Calculated properties

According to PET-OMat-S (machine-learned potential), the HfTiMo<sub>2</sub>N<sub>4</sub> (010) surface in C2/m, no. 12 (4.3 Å film) has a surface energy of 1.99 J/m2.

According to hybrid DFT (HSE06), the (11-20) surface of Mg3TiRh4 in R-3m (8.7 Å film) (remark: doubtful: it includes the strain energy of another functional's geometry) has a surface energy of 1.81 J/m2.

According to PET-MAD-S 1.6 (machine-learned potential), the AuSb (110) surface in Fm-3m, no. 225 (10.0 Å film) has a surface energy of 0.58 J/m2.

At the WC level, the (101) surface of YB2C2 in I4/mcm (10.6 Å film) (remark: doubtful: it includes the strain energy of another functional's geometry) shows a surface energy of 2.04 J/m2.

According to r2SCAN+rVV10, the Mn<sub>3</sub>Ga<sub>4</sub> (10-11) surface in R-3m, no. 166 (7.1 Å film) (remark: doubtful: it includes the strain energy of another functional's geometry) has a surface energy of 1.35 J/m2.

According to PET-OMAD-S+D3(BJ) (machine-learned potential), the CaP<sub>4</sub> (010) surface in P2<sub>1</sub>/c, no. 14 (7.7 Å film) has a surface energy of 1.14 J/m2.

At the SCAN level, the KHBr<sub>2</sub> (100) surface in I4/mcm, no. 140 (10.9 Å film) (remark: doubtful: it includes the strain energy of another functional's geometry) shows a surface energy of 0.13 J/m2.

At the MACE-MPA-0 (machine-learned potential) level, the LaAu<sub>2</sub>GaSn (100) surface in P4/nmm, no. 129 (4.5 Å film) shows a surface energy of 0.70 J/m2.

According to PET-OMat-S+D3(BJ) (machine-learned potential), the NiTeO<sub>4</sub> (110) surface in Imma, no. 74 (8.5 Å film) (remark: not the ground state) has a surface energy of 0.88 J/m2.

At the vdW-DF-cx level, the ordered Mg<sub>0.2</sub>Cd<sub>0.8</sub>Se (010) surface in Cm, no. 8 (6.4 Å film) (remark: doubtful: it includes the strain energy of another functional's geometry) shows a surface energy of 0.52 J/m2.

According to r2SCAN+D3(BJ)+SOC, the (110) surface of ScHfN2 in P4/mmm (11.2 Å film) (remark: doubtful: it includes the strain energy of another functional's geometry) has a surface energy of 2.03 J/m2.

According to DFT-PBEsol, the BaAg<sub>2</sub>SiSe<sub>2</sub>Te<sub>2</sub> (100) surface in C2, no. 5 (7.3 Å film) has a surface energy of 0.22 J/m2.

According to DFT-PBEsol, the (010) surface of ZrNiGe in Pnma (5.8 Å film) has a surface energy of 2.35 J/m2.

At the DFT (r2SCAN) level, the ZrZn<sub>3</sub> (0001) surface in P6<sub>3</sub>/mmc, no. 194 (8.6 Å film) shows a surface energy of 1.55 J/m2.

According to r2SCAN+D4, the Sr<sub>3</sub>In<sub>2</sub>P<sub>4</sub> (001) surface in Pnnm, no. 58 (4.3 Å film) has a surface energy of 0.85 J/m2.

According to DFT-PBEsol, the Au<sub>2</sub>SnBi (100) surface in Pmmn, no. 59 (8.8 Å film) has a surface energy of 0.71 J/m2.